Calculated properties

- AuCrS2 (R-3m, No. 166), +2% biaxial strain in the (10-10) plane, other dimensions held: WC maximum site-projected spin moment 2.912 Bohr magnetons
- CsGeAs (P3m1, No. 156): PET-OMat-S (machine-learned potential) (remark: without LO-TO splitting) highest optical phonon frequency at Γ 211 1/cm
- ordered CdS0.25Se0.75 (Cm, No. 8): HSE average volume per atom 28 Å³/atom
- Pb3SnTe4 (R-3m, No. 166): TASK (remark: doubtful) effective mass of electrons 0.17 m0
- Nb2TaMo3 (P4mm, No. 99): HSEsol density of states within about 0.2 eV of the Fermi energy 0.500 states/eV per atom
- Pb2Nb2O7 (Cmc21): BEEF-vdW orientationally averaged effective hole mass (harmonic average) 1.661 m0
- AgTlSnCl5F (P1, No. 1): r²SCAN ⟨dNN⟩ for Cl 2.453 Å
- InGaNAs (R3m, No. 160), -2% biaxial strain in the (0001) plane: GGA-PBEsol calculated band gap 0.0 eV
- NiAl2 (Immm): r2SCAN-L average volume per atom 13 Å³/atom
- Ni2B (C2/m): WC density of states within about 0.2 eV of the Fermi energy 0.464 states/eV per atom
- MgScZr2 (Pmm2, No. 25): GGA-PBEsol compression modulus 66 GPa
- Ta3WNi2 (Fmm2, No. 42): HSE calculated band gap 0.0 eV
- TiNbIn (I4mm): HSE calculated band gap 0.0 eV
- Ti3Si (I4/mmm, No. 139): WC average volume per atom 15 Å³/atom
- Cu2SbPS8 (C2, No. 5): r2SCAN+D3(BJ) crystal density 3.019 g/cm3, mean NN distance 2.154 Å, lattice parameter a 12.32 Å, b-axis length 8.732 Å, unit-cell parameter c 5.644 Å, lattice angle β of the conventional cell 103.6 °
- NiAu2In4 (R-3m, No. 166): PET-OMat-S (machine-learned potential) formation energy per atom -0.2 eV per atom
- HfZr2S2Se2Te2 (Cm): SCAN+rVV10 average volume per atom 27 Å³/atom
- SnSi6C (Cm, No. 8): GFN1-xTB (tight binding) average volume per atom 19 Å³/atom
- ScZrN2 (P4/mmm, No. 123), -0.5% uniaxial strain along [110]: PET-OMAD-S (machine-learned potential) (remark: without LO-TO splitting) highest optical phonon frequency at Γ 548 1/cm
- CsC2O2 (C2/m, No. 12): MACE-MPA-0 (machine-learned potential) (remark: doubtful: it relaxed to a cell whose proportions differ from the given one's by over 8%) average volume per atom 20 Å³/atom
- RbCdP (P63/mmc, No. 194): PBEsol+D3(BJ) lowest optical-branch frequency at the BZ center (negative for an imaginary mode) 48.78 1/cm
- NaInTe2 (P-4m2, No. 115): GGA-PBEsol calculated direct band gap 0.656 eV
- Ba4PBiO (I4mm, No. 107), +2.25% shear strain between [100] and [001]: r²SCAN (remark: without LO-TO splitting) highest optical phonon frequency at Γ 282 1/cm
- Cd2Pb3S2Te3 (R3m, No. 160), on the lattice of Cd2Hg3S2Te3: PET-OMAD-S+D3(BJ) (machine-learned potential) (remark: without LO-TO splitting) highest optical phonon frequency at Γ 276 1/cm